| compound | symmetry | functional | remark | E_form [eV/atom] |
|---|---|---|---|---|
| NiRu | P4/mmm | r2SCAN+rVV10 | doubtful: it includes the strain energy of another functional's geometry | 0.2 |
| sulvanite-type Cu₃TaS₄ | - | PBEsol | - | -0.6 |
| WSn2 | P6222 | vdW-DF-cx | doubtful: it includes the strain energy of another functional's geometry | 0.5 |
| TaNbSe₅ | P2/m | PET-MAD-S 1.6 (machine-learned potential) | - | -0.5 |